Formula, Symmetry, Theory, Enthalpy of formation [eV atom⁻¹]
LaY2RhPd2Al3, Amm2, mBEEF, -0.96
Ga4AlP5, I-4m2, DFT (PBEsol), -0.44